DFT results

## methylated amorphous SiO2 (a model of SiOCH), with 2.8 Si-CH3 and 1.4 OH per nm², reaction O-H* + Si2H6 → O-SiH2(SiH3)* + H2, 1.45 nm² cell
rev-vdW-DF2//r2SCAN+rVV10 results
remark: not checked against measurements; one patch of a glass that a learned potential made; the slab may have a lower form
reaction energy from the separated reactants to the adsorbed products: -1.05 eV
energy of the separated products relative to the separated reactants: -1.00 eV
product desorption energy: 0.05 eV

## amorphous HfO2 surface with an OH density of 6.7 nm⁻², reaction [C4H9S]* + MoO2Cl2 → Cl* + [C4H9S]MoO2Cl at a full inhibitor layer of butanethiol (bound by BuSH + OH* → C4H9S* + H2O; 3.3 per nm²), 1.19 nm² cell
optB88-vdW//r2SCAN+rVV10 results
remark: not checked against measurements; in the adsorbed product the ligand only bridges to the surface; one patch of a glass that a learned potential made
reaction energy from the separated reactants to the adsorbed products: -0.68 eV

## the reaction cyclo[CH(O)CH2CH2CHCHCH2CH2CH]* → cyclo[CCH2CH2CHCH(O)CH2CH2CH]* + H* on Ir(211)
optB88-vdW//rev-vdW-DF2 results
remark: not checked against measurements
reaction energy E_rxn, non-interacting separate adsorbates: -0.59 eV

## reaction of adsorbed HF with adsorbed O to form adsorbed OH and adsorbed F on molybdenum (110)
rev-vdW-DF2 results
remark: not checked against measurements
reaction energy E_rxn, non-interacting separate adsorbates: -0.56 eV

## dissociation step *CH3C → *CH3 + *C on the (110) facet of W
RPBE//rev-vdW-DF2 results
remark: not checked against measurements
reaction energy E_rxn, non-interacting separate adsorbates: 0.34 eV

## bond scission in SiHCl3* yielding SiCl3* + H* on hexagonal MoSi2(10-11) terminated by Si atoms
r2SCAN+rVV10//rev-vdW-DF2 results
remark: not checked against measurements
reaction energy E_rxn, non-interacting separate adsorbates: -0.75 eV

## the reaction Ti(CH3CH(CH3)O)3(NH3)* → Ti(CH3CH(CH3)O)3(NH2)* + H* on N/Ti-terminated TiN(100)
RPBE//rev-vdW-DF2 results
remark: this method puts whole depositions too far uphill
reaction energy E_rxn, non-interacting separate adsorbates: -0.67 eV

## Si3N4 (amorphous, 4.3 F and 4.3 NH per nm² of surface), reaction F* + HfCp(NMe2)3 → NMe2* + Hf(C5H5)F(NMe2)2 (HfCp(NMe2)3 = (cyclopentadienyl)tris(dimethylamido)hafnium), 1.16 nm² cell
optB88-vdW//r2SCAN+rVV10 results
remark: not checked against measurements; its edge-sharing tetrahedra may be unusually reactive; one patch of a glass that a learned potential made; the product isn't quite the equation's; the slab has a lower form
energy of the separated products relative to the separated reactants: -0.66 eV

## Si(111), with one H on each top Si atom, etch step (*Si)SiF3 + HCl(g) → *SiH + SiClF3(g) (HCl breaking the last Si-Si back bond; once the site has reacted with 2 HF), 1.15 nm² cell
r2SCAN+rVV10 results
remark: not checked against measurements; other bonds change too; the product probably lies well above its usual form
net reaction energy including product desorption, relative to the separated reactants: -0.37 eV

## reaction Mo(N(CH3)2)2(NH3)* → Mo(N(CH3)2)2(NH2)* + H* on Mo/N-terminated β-Mo2N(001)
r2SCAN+rVV10//rev-vdW-DF2 results
remark: this method puts whole depositions too far uphill
reaction energy E_rxn, non-interacting separate adsorbates: -0.09 eV

## otherwise clean Ge0.875Sn0.125(001)-(2×1) strained to the Ge lattice constant (−1.9%), reaction Cl* + H* → HCl(g) (recombinative desorption) at the two atoms of one dimer (Ge-Cl and Ge-H), 2.56 nm² cell
RPBE//r2SCAN+rVV10 results
remark: not checked against measurements; one random arrangement of the alloy
ΔE_rxn (separated products): 1.23 eV
ΔE(ads. products), pre-desorption reaction energy: 1.28 eV
E_des of the gaseous product: -0.05 eV

## CH3CH2CH2(a) → CH3CH2CH(a) + H(a) on the Si-terminated (10-12) face of TaSi2
optB88-vdW//rev-vdW-DF2 results
remark: not checked against measurements
reaction energy E_rxn, non-interacting separate adsorbates: 0.20 eV

## the reaction cyclo[CH2CH2CH2CH2CH]* → cyclo[CH2CH2CH2CHCH]* + H* on Si-terminated NbSi2(10-12)
RPBE//rev-vdW-DF2 results
remark: not checked against measurements
reaction energy E_rxn, non-interacting separate adsorbates: 0.41 eV

## the reaction Ru(CH3C(O)CHC(CH2)O)(acac)2* → Ru(acac)2* + CH3C(O)CHC(CH2)O* on Ru(0001), acac: acetylacetonate
optB88-vdW//rev-vdW-DF2 results
remark: this method puts whole depositions too far uphill; close to its periodic image, so may depend on the cell's size
reaction energy E_rxn, non-interacting separate adsorbates: -0.43 eV

## OH* + * → H* + O* on Al-terminated Al3Ta(110), with * a surface site
rev-vdW-DF2 results
remark: not checked against measurements
reaction energy E_rxn, non-interacting separate adsorbates: -0.03 eV

## amorphous Al2O3 with 7.2 OH per nm², reaction O-H* + PCl3 → O-PCl2* + HCl, 1.11 nm² cell
optB88-vdW//r2SCAN+rVV10 results
remark: not checked against measurements; one patch of a glass that a learned potential made; other bonds change too; the slab has a lower form
reaction energy from the separated reactants to the adsorbed products: -1.69 eV
energy of the separated products relative to the separated reactants: -1.18 eV
product desorption energy: 0.52 eV

## CH3CH2CH2CH3* dissociation to CH3CH2CH2CH2* + H* at the (211) surface of rhodium
r2SCAN+rVV10//rev-vdW-DF2 results
remark: not checked against measurements; the slab's lower magnetic state isn't used
reaction energy E_rxn, non-interacting separate adsorbates: -0.35 eV

## the reaction SiHCH2CHCH2* → SiCH2CHCH2* + H* on Co/Si-terminated CoSi(100)
r2SCAN+rVV10//rev-vdW-DF2 results
remark: not checked against measurements; the slab's lower magnetic state isn't used
reaction energy E_rxn, non-interacting separate adsorbates: 0.31 eV

## Al(C2H5)I2* dissociation to Al(C2H5)I* + I* on the (110) face of the γ phase of TiAl, Al-terminated
rev-vdW-DF2 results
remark: this method puts whole depositions too far uphill
reaction energy E_rxn, non-interacting separate adsorbates: -0.01 eV

## clean platinum (111) surface, reaction BuPO3H2 → O2P(OH)Bu* + H* (by O-H scission; BuPO3H2 = butylphosphonic acid), 1.07 nm² cell
RPBE//r2SCAN+rVV10 results
remark: not checked against measurements; its electronic state is in doubt
reaction energy from the separated reactants to the adsorbed products: 0.74 eV

## the reaction CH2NH* → CHNH* + H* on Co(0001)
RPBE//rev-vdW-DF2 results
remark: not checked against measurements
reaction energy E_rxn, non-interacting separate adsorbates: -0.19 eV

## the reaction AlH(CH3)Cl* → AlHCl* + CH3* on Al/Rh-terminated RhAl(110)
rev-vdW-DF2 results
remark: this method puts whole depositions too far uphill; a bond is so stretched that an adsorbate may be little more than its pieces
reaction energy E_rxn, non-interacting separate adsorbates: 0.21 eV

## dissociation of Ta(CH3)(NH3)Cl2* into Ta(CH3)(NH2)Cl2* and H* on N-terminated ε-TaN(10-11)
rev-vdW-DF2 results
remark: this method puts whole depositions too far uphill
reaction energy E_rxn, non-interacting separate adsorbates: -1.43 eV

## reaction Al(N(CH3)2)(acac)* → Al(acac)* + N(CH3)2* on Al-terminated θ-CuAl2(001), acac: acetylacetonate
RPBE//rev-vdW-DF2 results
remark: this method puts whole depositions too far uphill; the surface itself rearranges
reaction energy E_rxn, non-interacting separate adsorbates: 0.93 eV

## H elimination from adsorbed cyclo[CH(SiH)CHCHCHCH] to adsorbed cyclo[CH(Si)CHCHCHCH] plus adsorbed H on the Si-terminated CoSi2(111) surface
r2SCAN+rVV10//rev-vdW-DF2 results
remark: not checked against measurements
reaction energy E_rxn, non-interacting separate adsorbates: -0.39 eV

## the reaction CH3NHCCH2* → CH2CNHCH2* + H* on Ni(111)
RPBE//rev-vdW-DF2 results
remark: not checked against measurements
reaction energy E_rxn, non-interacting separate adsorbates: 0.28 eV

## the reaction WF3* → WF2* + F* on Si-terminated tetragonal WSi2(112)
rev-vdW-DF2 results
remark: this method puts whole depositions too far uphill
reaction energy E_rxn, non-interacting separate adsorbates: -1.34 eV

## surface reaction SiHI* → SiH* + I* on the Ni-terminated δ-Ni2Si(100) surface (axes b < a < c)
r2SCAN+rVV10//rev-vdW-DF2 results
remark: not checked against measurements
reaction energy E_rxn, non-interacting separate adsorbates: -0.48 eV

## clean (-111)-oriented slab of monoclinic ZrO2, etch step *Zr + *OH + HF(g) → *Zr-F + H2O(g) (HF turning OH into H2O; once the site has reacted with 1 HF), 1.33 nm² cell
ωB97M-V//r2SCAN+rVV10 results
remark: not checked against measurements
net reaction energy including product desorption, relative to the separated reactants: -0.43 eV
reaction energy from the separated reactants to the adsorbed products, before desorption: -1.12 eV
desorption energy (E_des) of the gas-phase product: 0.69 eV

## SiH4(ads) → SiH3(ads) + H(ads) on TiSi2(111) (C54 phase, Si termination, Cl precoverage 7.3 nm⁻²), 1.36 nm² cell
RPBE//rev-vdW-DF2 results
remark: not checked against measurements; the surface itself rearranges; the layer rearranges into a lower form than its reference; an adsorbed state may be short-lived; the layer has a lower arrangement that the search missed; may include a further rebuilding of the surface
reaction energy E_rxn, non-interacting separate adsorbates: -0.49 eV

## w-CoO(0001) with a bridging OH density of 5.7 × 10¹⁴ cm⁻² (Co native oxide model), reaction C5H7O2* + H2 → Hacac + H* at a full inhibitor layer of acetylacetone (enol) (bound by Hacac + OH* → C5H7O2* + H2O; 2.8 per nm²), 1.40 nm² cell
optB88-vdW//r2SCAN+rVV10 results
remark: r2SCAN+rVV10 missed its lab check on layers' densities and losses; this method nearly closes the oxide's gap
reaction energy from the separated reactants to the adsorbed products: 0.95 eV
energy of the separated products relative to the separated reactants: 1.77 eV
net reaction energy with reactants and products at infinite separation and the surface annealed: 1.51 eV
product desorption energy: 0.82 eV

## reaction Ru(acac)2(CO)* → Ru(acac)2* + CO* on Ru/Si-terminated CsCl-type RuSi(110), acac: acetylacetonate
RPBE//rev-vdW-DF2 results
remark: this method puts whole depositions too far uphill
reaction energy E_rxn, non-interacting separate adsorbates: 0.09 eV